Relaxed structures from a DFT study of the ligand transfer F* + AlCl(CH3)2 → CH3* + AlFCl(CH3), which hands CH3 to a top In atom (originally bonded to 3 O and 3 F) on fluorinated bixbyite In2O3(111), with 3.4 F per nm²

They can include metastable forms and reference structures, such as a clean host or a free molecule. Learned potentials proposed many of the starting structures, and made any amorphous part.

A slab (AlC2ClF12H6In48O66), relaxed in r2SCAN+rVV10 with the first 43 atoms held:
136
Lattice="14.3236 0 0 -7.1618 12.4046 0 0 0 25" pbc="T T F"
F 4.151 0.143 6.001
F 12.12 3.526 6
F 5.206 8.733 6
F -0.077 6.39 6.285
F 1.662 9.144 6.285
F -1.592 9.274 6.285
O 3.451 6.006 6.653
O -3.689 6.41 6.653
O 0.23 12.391 6.653
O 8.844 3.03 6.839
O 5.36 3.228 6.839
O 7.274 6.145 6.839
O 10.521 0.148 6.889
O 2.026 3.216 6.889
O 8.93 9.039 6.889
In -1.907 5.341 7.19
In 3.485 8.084 7.189
In -1.586 11.382 7.19
In 3.672 1.929 7.34
In 7.034 1.99 7.258
In 10.812 2.217 7.339
In 9.079 5.097 7.258
In 5.366 5.315 7.258
In 6.993 8.256 7.339
In -0.003 8.269 7.433
In 1.715 5.209 7.535
In -3.512 8.311 7.536
In 1.789 11.287 7.535
In 0.351 2.24 7.654
In -5.401 10.977 7.654
In 5.042 11.591 7.654
O 1.878 0.639 7.798
O 12.827 1.309 7.797
O 6.772 10.455 7.797
O -0.246 4.362 8.107
O 3.502 10.012 8.106
O -3.265 10.432 8.107
O 5.278 0.785 8.201
O 11.001 4.179 8.202
O 5.2 7.438 8.201
O -1.668 7.31 8.318
O 1.661 7.307 8.317
O -0.001 10.191 8.318
O 7.282 2.255 9.341
O 5.428 4.944 9.333
O 8.702 5.207 9.319
O 10.538 1.844 9.539
O 7.454 8.242 9.537
O 3.467 2.354 9.57
O 1.934 4.867 9.739
O -3.901 8.276 9.692
O 1.956 11.652 9.696
O 0.291 2.022 9.838
O -5.556 11.126 9.83
O 5.263 11.651 9.828
In 2.052 0.846 10.144
In 5.397 1.297 10.214
In 12.532 1.339 10.159
In 10.461 4.051 10.192
In 5.596 7.091 10.196
In 6.889 10.213 10.187
In -0.007 4.131 10.324
In -3.559 10.315 10.294
In 3.569 10.335 10.296
In 7.136 4.145 10.366
In 8.905 6.988 10.447
In 8.738 1.205 10.463
In 3.815 4.234 10.53
In 1.772 6.912 10.489
In -2.053 7.372 10.476
In 0.271 10.49 10.464
O -0.3 6.207 10.838
O 1.888 9.014 10.762
O -1.584 9.506 10.768
O -1.944 3.401 10.883
O 5.206 9.062 10.945
O -3.266 12.361 10.923
O 6.856 0.051 11.124
O 10.822 5.928 11.105
O 3.8 6.434 11.099
O 5.536 3.075 11.399
O 8.859 3.335 11.381
O 7.009 6.046 11.364
O 1.643 0.913 12.285
O 12.62 0.976 12.317
O 9.033 7.492 12.449
O -3.85 10.152 12.449
O 7.164 10.577 12.36
O 3.558 10.692 12.432
O 9.081 0.868 12.47
O 0.213 3.814 12.595
O 3.268 4.209 12.624
O 1.558 6.937 12.779
O -1.864 7.605 12.811
O 0.368 10.204 12.799
In 2.101 9.096 12.947
In 12.476 3.077 13.011
In -1.751 9.66 12.96
In -0.337 6.042 13.058
In 5.371 9.486 13.107
In -3.658 12.276 13.093
In 7.306 0.003 13.321
In 14.285 0.032 13.347
In 1.926 2.789 13.281
In 3.683 6.21 13.267
In 10.643 6.351 13.306
In 10.789 0.169 13.432
In 7.332 6.32 13.441
In 8.769 9.308 13.443
In 8.927 2.966 13.466
In 5.258 3.186 13.488
O -2.075 5.03 13.676
O 3.816 8.24 13.746
O 5.545 5.254 13.835
O -1.776 11.588 13.759
O 3.701 1.815 13.923
O 7.035 2.114 13.896
O 8.971 5.057 13.877
O 10.838 2.244 14.031
O 6.932 8.332 13.978
F -5.28 11.283 14.358
F 5.242 11.347 14.36
F -4.124 8.115 14.631
F 1.901 11.898 14.629
C 0.04 1.138 15.22
F 1.456 3.762 15.213
H -0.599 2.02 15.314
F 3.059 5.81 15.364
H 1.05 1.393 15.539
Cl 0.061 6.511 15.681
H 13.985 0.393 15.921
Al 1.72 5.157 16.206
C 1.92 4.801 18.083
H 2.698 4.057 18.266
H 0.994 4.418 18.517
H 2.19 5.7 18.64
